formula	symmetry	case	method	a-axis κ<sub>ph</sub> within one 100 nm crystallite [W/(m K)]	phonon thermal conductivity in the b direction inside one 100 nm grain [W/(m K)]	phonon thermal conductivity in the c direction inside one 100 nm grain [W/(m K)]
TiLuO<sub>3</sub>Cl	No. 12	at a temperature of 300 K	DFT (r2SCAN)	2.6	4.5	1.6
MnO2	I4/m	at 300 K	r2SCAN+U	13	13	54
In<sub>7</sub>CsS<sub>9</sub>	No. 59	at a temperature of 300 K	r2SCAN+rVV10	1.8	0.47	0.76
guyanaite (chromium oxyhydroxide)	No. 31	at a temperature of 300 K	r2SCAN+U	32	20	24